We ran optB86b-vdW on the (100) surface of HfTi4MoN6 [C2/m] (13.6 Å film) and found that its electron work function is 3.70 eV.
We ran DFT-HSE06 on the (100) surface of La$_{2}$Rh$_{2}$In$_{3}$ [No. 12] (4.7 Å thick film) (remark: doubtful: it includes the strain energy of another functional's geometry) and found that its E$_{surf}$ is 0.77 J/m2.
We ran HSE12s on the (100) surface of HfTi$_{2}$Si$_{2}$ [No. 127] (3.4 Å thick film) and found that its theoretical energy band gap is 0.00 eV.
We ran DFT-PBEsol on LaCuIn$_{3}$ [No. 42] and found that its lattice constant a is 6.391 angstrom, its lattice constant b is 6.406 angstrom, its c-axis lattice parameter is 11.34 angstrom, its ρ is 7.822 g cm⁻³, its average nearest-neighbor distance is 2.706 angstrom and its avg. distance from Cu to its 5 NNs is 2.577 angstrom.